We ran PBEsol on Pb₅Si₃ [R3m] and found that its mean atomic volume is 32.3 Å^3/atom.

We ran revPBE+D3(BJ) on B₃As₂Sb [Imm2] and found that its mean atomic volume is 14.6 Å^3/atom.

When alpha-MoTe₂ (biaxially strained by +1.5% in the (0001) plane) is calculated with GLLB-SC, the m_h* (harmonic average over directions) is 1.312 m0.

We ran WC on SnHf [Pnma] (remark: doubtful) and found that its average DOS within approximately ±0.2 eV of the Fermi level is 0.241 states/eV per atom.

We ran PBEsol on Al₁₀MoNb [R3̄] (ε_[0001] = -1%, uniaxial) and found that its average DOS within approximately ±0.4 eV of the Fermi level is 0.216 states/eV per atom, its energy relative to the unstrained structure is 1.226 meV/atom and its uniaxial stress (tension positive) is -2.499 GPa.

When Ga₅Mn₆Si₂ [P6̄2m] is calculated with PBE, the ΔE_f is 0.09 eV atom⁻¹.

We ran HSE06 on Al3PAs2 [Imm2] (remark: doubtful: the step to a band edge, which was taken from another method's bands, may not hold here) and found that its calculated smallest direct gap is 2.318 eV.

When YAlN2 [P3m1] is calculated with HSE06@PBE, the calculated smallest direct gap is 3.532 eV.

We ran PET-OMAD-S (machine-learned potential) on V₂SeS [Pmmn] and found that its mean atomic volume is 14.0 Å^3/atom.

When YGaO3 [R32] is calculated with HSE06, the calculated band gap E_g is 4.96 eV.

When SiSn [Fm-3m] is calculated with PBEsol (remark: doubtful: it includes the strain energy of another functional's geometry), the ΔE_f is 0.28 eV atom⁻¹.

We ran PBEsol on Li2SrNb2O7 [I4/mmm] (-3% biaxial strain in the (001) plane) and found that its energy relative to the unstrained structure is 23.74 meV/atom and its half-trace of the in-plane stress tensor (compression negative) is -10.74 GPa.